Simulation summary

Calculations on the gas-phase dissociative ionization e⁻ + Zr(SMe)4 → Zr(SMe)3 + SMe⁺ (rearranged) + 2 e⁻ with B2GP-PLYP-D3(BJ)//ωB97X-D3(BJ) (remark: not checked against measurements) yield a 0 K thermochemical threshold energy of 11.72 eV.

With PBE0-D3(BJ)//ωB97X-D3(BJ), we obtain for the gas-phase dissociative ionization e⁻ + NbCl5(OMe2) → NbCl4(OMe2)⁺ + Cl + 2 e⁻ (remark: not checked against measurements) a 0 K thermochemical threshold energy of 10.13 eV.